Computed values

According to r2SCAN+rVV10, HNEtMe adsorbed on bare Co(0001) (adsorbed without dissociation, 1.19/nm²) has a shortest bond from adsorbate N to surface Co of 2.13 angstrom, a largest Δr(C–N) upon adsorption of 0.031 angstrom and a largest Δr(C–H) upon adsorption of -0.010 angstrom.

According to PW6B95-D3(BJ)//ωB97X-D3(BJ), the gas-phase reaction Al(CH3CH(CH3)O)(CH3)2 + Si(OH)3(Si(OH)3) → Al(Si(OH)3)(CH3)2 + Si(OH)3(OCH(CH3)2) (second reactant: a molecular model of an oxygen vacancy, which is an Si-Si bond; surface modeled: silica) (remark: not checked against measurements; the pair has a much lower bound form, so the molecule may stay on the site instead) has a molar reaction enthalpy Δ_rH at T = 298 K of 22.0 kJ mol⁻¹.

At the a collision-limit estimate on PBE0-D3(BJ) level, the gas-phase reaction NbCl4(hmds) → NbCl4 + hmds (hmds: bis(trimethylsilyl)amido) (remark: not checked against measurements) shows a common logarithm of an upper bound on the high-pressure-limit rate constant in s⁻¹ at 200 °C of -10.9, a common logarithm of an upper bound on the high-pressure-limit rate constant in s⁻¹ at 300 °C of -5.2 and a common logarithm of an upper bound on the high-pressure-limit rate constant in s⁻¹ at 400 °C of -1.2.

At the PW6B95-D3(BJ)//ωB97X-D3(BJ) level, the gas-phase reaction Si(CH3)3(NHSi(CH3)3) + Si(OH)(CH3)(OSiH3)2 → Si(CH3)(OSiH3)2(OSi(CH3)3) + Si(CH3)3(NH2) (second reactant: a molecular model of a silanol beside a methyl; surface modeled: a low-k organosilicate) (remark: not checked against measurements) shows a ΔH‡ (298 K, singlet path, vs. separated reactants) of 57.1 kJ mol⁻¹.

According to LAK on r2SCAN geometries, a Zn atom (bonded to 4 O; 3.75 Å from the defect) at an O vacancy (charge +2; the missing O was bonded to 2 In and 1 Ga; nearest metals In at 2.5 Å, In at 2.6 Å, Ga at 2.6 Å, Ga at 3.2 Å and Zn at 3.2 Å) in amorphous InGaZnO4 (cooled at 3 K/ps) (remark: such values missed their lab check; a learned potential made the glass) has a ⁶⁷Zn quadrupolar coupling constant C_Q of 18.6 MHz.

At the r2SCAN+rVV10 level, a polar o-phase (Pca21) Hf0.5Zr0.5O2 (101) film with 8 layers of metal ions and vacuum on both sides (polar axis [001], Hf planes alternating with Zr planes, O → 2 F substitution at a coverage of 1 per 37 Å² on each surface) (remark: not checked against measurements; it may have no barrier to the lower form; only metastable) shows a layer-averaged bond length for cation layer 7 (layer 1 at the positive polar face) of 2.115 angstrom and a layer-averaged bond length for cation layer 8 (layer 1 at the positive polar face) of 2.068 angstrom.

At the r2SCAN+rVV10 level, the reaction H* + H* → H2(g) (recombinative desorption) at the two atoms of one dimer (Si-H and Si-H) on otherwise clean Si(001)-2×1 in which one P atom sits in the nearest like top site that has no bond to the site (surface cell area 2.36 nm²) (remark: not checked against measurements) shows an E_rxn to fully separated products of 2.13 eV, a reaction energy, final state = products on the surface before desorption of 2.08 eV and an E_des of the gaseous product of 0.05 eV.

At the PBE0-D3(BJ)/SMD//B3LYP-D4 level, the aqueous oxidation of the Si-C bond of SiF3-CH3 (a cluster model of a low-k organosilicate) by HO2⁻ (stepwise oxidative pathway, 1 M etchant, 3 added explicit waters) (remark: this method missed its lab check; B3LYP-D4 and ωB97M-V disagree, so the saddle may be misplaced) shows a maximum Gibbs energy rise from the reactants or any on- or off-path minimum to a later transition state at 25 °C of 108.9 kJ mol⁻¹ and a log10 of the Eyring rate constant per bond (s⁻¹) at 25 °C and 1 M etchant of -6.3.

According to scalar-relativistic r2SCAN, a pair of neutral Cu and Ru atoms in vacuum (lowest electronic state located, positive if the negative end points away from Ru) has a dipole moment at R = 0.3 Å of 0.24 D, a dipole moment at R = 0.35 Å of 1.61 D, a dipole moment at R = 0.4 Å of 2.24 D, a dipole moment at R = 0.45 Å of 2.34 D, a dipole moment at R = 0.5 Å of 4.91 D and a dipole moment at R = 0.6 Å of 3.70 D.

According to ωB97M-V/SMD//B3LYP-D4, water attack on the SiN_x model cluster Si(OH)3-NHSi(OH)3 in the aqueous phase with rupture of the Si–N bond (associative reaction in pure water with 3 more waters included explicitly) (remark: this method missed its lab check; ωB97M-V's Si-N barriers are far below those from measured etch rates) has a gas-phase electronic component of the free-energy barrier at 25 °C of -4.8 kJ mol⁻¹, an implicit solvation contribution to the free energy barrier at 25 °C of 11.6 kJ mol⁻¹, a zero-point vibrational energy (ZPVE) contribution to the Gibbs energy of activation at 25 °C of 12.5 kJ mol⁻¹, a thermal enthalpy correction to ΔG‡ (excluding ZPE) at 25 °C of -8.9 kJ mol⁻¹ and an entropic barrier −TΔS‡ at 25 °C of 63.8 kJ mol⁻¹.

At the r2SCAN-D4//ωB97X-D3(BJ) level, the gas-phase EI fragmentation pathway SO2Br + e⁻ → SOBr + O⁺ + 2e⁻ (remark: not checked against measurements) shows a thermochemical onset at 0 K of 17.61 eV.

At the HSE06 level, a Zn substitutional paired with a Cu interstitial defect in Si (energetically preferred configuration in each charge state) (remark: the spin is unsure; a charge isn't stable at this strain) shows a strain-induced change in formation energy of the defect in charge state +1 with the Fermi level at the valence band maximum, most favourable orientation, (001) biaxial strain of -2% of 170 meV, a strain-induced change in formation energy of the defect in charge state +1 with the Fermi level at the valence band maximum, most favourable orientation, (001) biaxial strain of +2% of -18 meV and a formation enthalpy change of the defect in charge state +1 with uniaxial loading along [110] to -1% strain, preferred orientation, Fermi energy at the valence-band edge of 67 meV.

According to optB88-vdW//rev-vdW-DF2, the reaction Al(C2H5)2Cl* → Al(C2H5)2* + Cl* on Al/Rh-terminated RhAl(110) (remark: the same calculation in rev-vdW-DF2 missed its lab check) has a reaction barrier measured from the adsorbed reactant of 0.20 eV and a transition-state energy relative to the gas-phase reactant of -1.57 eV.

According to r2SCAN, an O atom (bonded to 3 In and 1 Zn; 2.68 Å from the defect) at interstitial H (charge -1; as a hydroxyl; nearest metals In at 2.3 Å, Zn at 2.3 Å, In at 2.4 Å, In at 2.5 Å and In at 2.9 Å) in amorphous indium zinc oxide with an atomic In:Zn ratio of 2:1 (remark: not checked against measurements; a learned potential made the glass; it may ionize in a larger cell; metals trap two of the electrons, and in HSE06 such forms are almost never as stable as charge +1; includes a lasting rearrangement of the glass; without the cell's charged background, about 0.2 eV higher per unit of positive charge; with the core hole its sign may differ) has an O 1s binding energy shift in the initial-state approximation, relative to the O mean in the pristine film of 0.02 eV and an initial-state contribution to the O 1s binding energy shift, referenced to the same atom with no defect present of -0.06 eV.

At the HSE06 on r2SCAN geometries level, an O atom (neighbours Ga at 1.81 Å (which has 3 O), In at 2.11 Å (6 O), In at 2.15 Å (6 O); 3.21 Å from the defect) at an O vacancy (charge +1; the missing O was bonded to 2 In and 1 Ga; nearest metals Ga at 2.0 Å, In at 2.3 Å, In at 2.7 Å, Zn at 3.6 Å and Ga at 3.8 Å) in amorphous mixed oxide of indium, gallium and zinc in the atomic proportions 10:1:1 (remark: a learned potential made the glass; this form is never the stable one in HSE06) shows a s-projected atomic spin population (PAW sphere) of 0.007 electrons and an atomic p spin population (PAW sphere) of 0.059 electrons.

At the r2SCAN level, substitutional Fe on the Si site in beta-SiC (remark: this charge state isn't settled) shows a nearest-neighbour distance d_NN of Fe (neighbour: C), charge +1 of 1.89 angstrom, an off-center displacement of Fe (charge state +1) of 0.01 angstrom, a nearest-neighbour distance d_NN of Fe (neighbour: C), charge 0 of 1.90 angstrom and an off-center displacement of Fe (charge state 0) of 0.00 angstrom.

According to PBEsol ΔSCF on r2SCAN+rVV10 geometries, a Si atom (in H6NSi2; bonded to 3 H and N; one of 2 alike) of reacted trisilylamine (split into H6NSi2 (on Si) and SiH3 (on O)) on amorphous SiO2 after drying, with 1.4 free OH/nm² and exposed, strained Si centers (adsorbed at a surface density of 0.69 × 10¹⁴ per cm²) (remark: its lab check passed, but had no case like this; one small patch, and a learned potential made the glass; the surface is metastable, as it has a lower form; other products may be lower) has a Si 2p3/2 core-level binding energy (CLBE, from the surface's pre-adsorption vacuum level, aligned to one measured peak) of 106.84 eV and a Si 2p3/2 chemical shift referenced to the substrate's own Si 2p3/2 line of -1.73 eV.

According to transition-state theory on rev-vdW-DF2//r2SCAN+rVV10, the reaction [C2H3O2]* + Hf(MeCp)2Me(OMe) → Me* + [C2H3O2]Hf(MeCp)2(OMe) (Hf(MeCp)2Me(OMe) = methoxo(methyl)bis(methylcyclopentadienyl)hafnium) at a full inhibitor layer of acetic acid (bound by AcOH + NH2* → C2H3O2* + NH3; 4.3 per nm²), less one molecule per cell, on amorphous Si3N4 film surface with NH2 and NH site densities of 4.3 and 4.3 nm⁻², respectively (surface cell area 1.16 nm², p = 10 Pa) (remark: not checked against measurements; an unconfirmed saddle; its edge-sharing tetrahedra may be unusually reactive; one patch of a glass that a learned potential made; the slab has a lower form; with estimated vibrations) has a log10 of the surface reaction rate constant relative to the adsorbed state, k in s⁻¹, T = 250 °C of -11.8.

At the HSE06 level, substitutional Cu on the Y site in cubic Y2O3 (Wyckoff 8a site, 6-fold coordinated by O, mean neighbour distance 2.28 Å) (remark: this method missed its lab check) shows a lowest stable defect charge state of -2 e.

According to r2SCAN-D4//ωB97X-D3(BJ), the NBr2⁺ + Br + 2e⁻ channel in electron ionization of gaseous NBr3 (remark: not checked against measurements) has a thermochemical onset at 0 K of 10.60 eV.

At the r2SCAN level, a Ga atom (bonded to 4 O; 3.50 Å from the defect) at an O vacancy holding one H (charge -1; as H on metal; the missing O was bonded to 2 In, 1 Ga and 1 Zn; nearest metals Zn at 1.9 Å, In at 2.0 Å, In at 2.5 Å, Ga at 2.6 Å and Zn at 3.2 Å) in amorphous mixed oxide of indium, gallium and zinc in the atomic proportions 2:1:2 (remark: such values missed their lab check; a learned potential made the glass; metals trap two of the electrons, and in HSE06 such forms are almost never as stable as charge +1) shows a ⁷¹Ga C_Q of 9.4 MHz and an electric-field-gradient (EFG) asymmetry η of 0.70.

At the PBE0-D3(BJ) level, gaseous AlMe2(OPh) shows an Al-C bond length (central atom to ligand) of 1.945 angstrom, an Al-O bond length (central atom to ligand) of 1.712 angstrom, an intrinsic atomic orbital charge on the central Al of 1.28 e and a Bader charge of the central Al atom of 2.36 e.

According to LAK on r2SCAN geometries, a Zn atom (bonded to 4 O at 1.90 to 2.08 Å) in amorphous Ga-Zn oxide (Ga:Zn = 1:1) (defect-free, quenched sample 2) (remark: such values missed their lab check; a learned potential made the glass; the sign means little, as η is near 1) has a ⁶⁷Zn quadrupolar coupling constant C_Q of -24.0 MHz.

According to ωB97X-D3(BJ) (ωB97X-V for some structures), the vapor-phase ligand metathesis of MoOF4 with Si2H6 giving MoH(O)F3 and SiH3SiH2F has an entropy of activation at 298 K with respect to the free reactants (singlet channel, 1 bar standard state) of -152.0 J/(mol K) and a ZPVE term in the enthalpy barrier for the singlet channel with respect to infinitely separated reactants of 5.1 kJ mol⁻¹.